{"formula": "solid Ti(C15H27N2)(C7H7) (C15H27N2 has SMILES CC(C)(C)c1nc(C(C)(C)C)c(C(C)(C)C)[n-]1, C7H7 has SMILES C1=CC=C[CH-]C=C1)", "case": "molecular crystal, space group P21/c, Z = 4 in the primitive cell, hypothetical structure based on the Zr analogue", "xc": "rev-vdW-DF2", "d_avg(Ti–N) [Å]": 2.281, "d_avg(Ti–C) [Å]": 2.248, "shortest intermolecular H···H distance [Å]": 2.22, "shortest non-bonded C...H distance between molecules [Å]": 2.80, "shortest intermolecular C···C distance [Å]": 3.49}